DFT results

r2SCAN+rVV10 gives H2 on clean Cu2O(111) (molecularly adsorbed at 0.81 per nm²) (remark: distant slab atoms move, so it may depend on the cell's size; the surface is metastable, as it has a lower form) a shortest bond from adsorbate H to surface Cu of 1.63 Å and a largest change in H-H bond length on adsorption of 0.078 Å.

vdW-DF2 predicts that AlHMe2 adsorbed on bare Cu(111) (molecularly adsorbed at 1.14 per nm²) has a shortest bond from adsorbate H to surface Cu of 1.66 Å.

rev-vdW-DF2 predicts that atomic H adsorbed on Al-terminated θ-CuAl2(001) precovered with 10.9 O per nm² (A = 1.46 nm²) (remark: the surface itself rearranges; the layer has a lower arrangement that the search missed; may include a further rebuilding of the surface) has a shortest bond from adsorbate H to surface Cu of 1.56 Å and a shortest bond from adsorbate H to surface Al of 1.82 Å.